Computed values

| Crystal | Theory | Remark | ΔE_r (each adsorbed species calculated separately) [eV] |
|---|---|---|---|
| reaction MoOCl4* + H* → MoOCl3* + HCl* on Mo/Si-terminated tetragonal MoSi2(110) | rev-vdW-DF2 | this method puts whole depositions too far uphill | 0.42 |
| splitting of chemisorbed CH3OH into adsorbed CH3O and a hydrogen adatom on Al-terminated NiAl(100) | optB88-vdW//rev-vdW-DF2 | not checked against measurements | -1.62 |